DFT results

## Cl-terminated Ge(001)-(2×1), reaction Si2H6(g) + Cl* → SiH3* + SiH3Cl(g) (exchange with a surface group; the two bonds swap partners) at a surface Ge atom, cell cross-section 2.56 nm² parallel to the surface
rev-vdW-DF2//r2SCAN+rVV10 results
remark: not checked against measurements
E_a from the adsorbed state: 1.82 eV
apparent activation energy (TS relative to the separated reactants): 1.61 eV
E_b,rev referenced to the adsorbed products: 2.37 eV
overall kinetic barrier for reaction and desorption (largest cumulative climb between any state and a later one): 1.82 eV

## α-cristobalite SiO2(101) with 4.9 single Si-OH groups per nm², reaction O-GaCl2* + Sb(SiMe3)3 → O-GaCl(Sb(SiMe3)2)* + SiMe3Cl (ligand swap with a co-reactant; following O-H* + GaCl3 → O-GaCl2* + HCl; the grafted Ga is bonded to one O and one OH of the surface), cell cross-section 1.63 nm² parallel to the surface
rev-vdW-DF2//r2SCAN+rVV10 results
remark: not checked against measurements
E_a from the adsorbed state: 1.18 eV
apparent activation energy (TS relative to the separated reactants): -0.19 eV
E_b,rev referenced to the adsorbed products: 1.06 eV

## (10-10) face of beta-Si3N4 carrying 4.5 NH2 and 4.5 NH groups per square nanometer, etch step (*N)3Si(OH) + H2O(g) + H2O(g) → (*N)2Si(OH)2 + *NH + H2O(g) (H2O breaking the Si-N back bond, with a second H2O as the proton's relay), computational cell spanning 1.32 nm² in the surface plane
rev-vdW-DF2//r2SCAN+rVV10 results
remark: r2SCAN+rVV10 missed its lab check on barriers
E_a (from the adsorbed state): 2.59 eV
E(TS) − E(separated reactants): 1.36 eV
reverse activation barrier with respect to the adsorbed final state: 1.35 eV

## hydroxylated In2O3 (bixbyite) (111), 3.4 bridging OH/nm^2, reaction O-Sn(OMe)3* + H2O → O-Sn(OH)(OMe)2* + MeOH (co-reactant's ligand exchange; following O-H* + Sn(OMe)4 → O-Sn(OMe)3* + MeOH; the grafted Sn is bonded to two O of the surface), cell cross-section 1.78 nm² parallel to the surface
r2SCAN+rVV10 results
remark: this method missed its lab check on barriers; the barrier may be largely the molecule's release from another site
E_a from the adsorbed state: 0.95 eV
apparent activation energy (TS relative to the separated reactants): -0.39 eV
E_b,rev referenced to the adsorbed products: 0.01 eV
overall kinetic barrier for reaction and desorption (largest cumulative climb between any state and a later one): 1.45 eV

## Si(100)-(2×1):I with one I per dimer atom, etch step (*Si)2(*SiI)SiI + HF(g) → (*Si)2(*SiI)SiF + HI(g) (HF replacing I), computational cell spanning 1.18 nm² in the surface plane
HSE06-D3(BJ)//r2SCAN+rVV10 results
remark: r2SCAN+rVV10 missed its lab check on barriers; includes the strain of a crowded layer
E_a (from the adsorbed state): 1.41 eV
E(TS) − E(separated reactants): 1.20 eV
reverse activation barrier with respect to the adsorbed final state: 1.57 eV

## adsorbate-free NiO(100), etch step PF3(g) → F (on 1 Ni) + PF2 (on 1 O), which forms POF2, where the POF2 is held as an anion (PF3 breaking its P-F bond), simulation cell with a 1.38 nm² cross-section parallel to the surface
RPBE//r2SCAN+rVV10 results
remark: not checked against measurements; no Hubbard U
activation barrier from the start of the path: 1.00 eV
energy of the transition state relative to the isolated reactants: 0.84 eV
reverse reaction barrier with an intermediate as the initial state: 0.40 eV
overall energy barrier (largest energy rise from any state to any later state): 1.00 eV

## hydroxylated α-Al2O3(0001), with 15.3 bridging OH per nm², reaction O-H* + Si(NCO)4 → O-Si(NCO)3* + HNCO (first ligand exchange), 1.37 nm² cell
r2SCAN+rVV10 results
remark: this method missed its lab check on barriers
activation energy E_a measured from the adsorbed state: 0.82 eV
ΔE‡ relative to separated reactants: -0.17 eV
reverse activation barrier E_a,r with respect to the adsorbed products: 1.19 eV
overall kinetic barrier (largest E_later − E_earlier over all pairs of states, counting desorption): 0.82 eV

## otherwise clean Si(001)-2×1, with its top three layers of Ge, reaction Cl* + H* → HCl(g) (recombinative desorption) at the two atoms of one dimer (Ge-Cl and Ge-H), 2.36 nm² cell
r2SCAN+rVV10 results
remark: this method missed its lab check on barriers
activation energy: 1.65 eV
E_b,rev referenced to the adsorbed products: 0.06 eV
overall kinetic barrier for reaction and desorption (largest cumulative climb between any state and a later one): 1.91 eV

## hydroxylated monoclinic-phase HfO2(001) at 7.6 bridging OH per nm², reaction O-H* + O-SiCl3* → (O)2SiCl2* + HCl (later ligand exchange; following O-H* + SiCl4 → O-SiCl3* + HCl; the grafted Si is bonded to two O and one OH of the surface), calculated in a cell of 1.06 square nanometers
HSE06-D3(BJ)//r2SCAN+rVV10 results
remark: r2SCAN+rVV10 missed its lab check on barriers; the forward barrier counts from a state in which a bond has already changed
E_a, measured from an intermediate: 0.95 eV
barrier for the reverse step from an intermediate: 0.94 eV
overall kinetic barrier (largest E_later − E_earlier over all pairs of states, counting desorption): 1.10 eV

## H-covered GaP(001)-2×2, reaction Mg(C5H5)2(g) + H* → MgC5H5* + C5H6(g) (exchange with a surface group; the molecule's C atom bonds to the surface group's H atom, and the rest of the molecule stays on the surface) at a surface P atom, one H on each dimer, 1.18 nm² cell
r2SCAN+rVV10 results
remark: not checked against measurements
E_a from the adsorbed state: 0.73 eV
apparent activation energy (TS relative to the separated reactants): 0.00 eV
E_b,rev referenced to the adsorbed products: 0.12 eV
overall kinetic barrier for reaction and desorption (largest cumulative climb between any state and a later one): 0.89 eV

## fluorinated wurtzite ZnO(10-10), with 11.9 F per nm², ligand transfer F* + SiF3Cl → Cl* + SiF4, which hands Cl to a top Zn atom (originally bonded to 4 F and 1 O), 1.34 nm² cell
r2SCAN+rVV10 results
remark: this method missed its lab check on barriers; a higher saddle may lie on the way; other bonds change too; the saddle covers only a later part of the step; the saddle may be that of another motion; the surface is metastable, as it has a lower form
forward barrier measured from an intermediate: 0.67 eV
energy of the transition state relative to the isolated reactants: -0.53 eV